DFT results

Within r2SCAN+rVV10 on rev-vdW-DF2 geometries, an ordered monolayer of the thiol C6H5F9S (R-SH → RS* + ½ H2, R = 1H,1H,2H,2H-perfluorohexyl) on bare Ir(111) (2.24 molecules per nm², 1 per cell) (remark: not checked against measurements) is found to have a φ (uncoated substrate) of 5.64 eV.